[SG4] ZrNbPd2Ga2 (Pm) (remark: doubtful: it includes the strain energy of another functional's geometry): excess enthalpy over a mechanical mixture of I4mm NbPdGa and I4mm ZrPdGa = 7.843 meV atom⁻¹